Simulation summary

With N12, we obtain for Cu substituting for Rh in HfRhCoIn (space group I-4m2) (1 in 8) (remark: doubtful: it includes the strain energy of another functional's geometry) a substitution energy of 1.31 eV.

With DFT (r2SCAN), we obtain for a substitutional Hf impurity at the Nb site (Hf_Nb) in δ′-NbN (1/18 substitution) (remark: doubtful) a substitution energy of -0.99 eV.

Calculations on a substitutional Sn impurity at the As site (Sn_As) in cubic As4 Si3 (space group P-43m, #215) (1/16 substitution) with TPSS (remark: doubtful: it includes the strain energy of another functional's geometry) yield a substitution energy of 0.93 eV.

With hybrid DFT (HSE06), we obtain for Hf substituting for Zr (site 2 of 2) in D024 ZrPt3 (space group P63/mmc) (1 in 8) a substitution energy of -0.13 eV.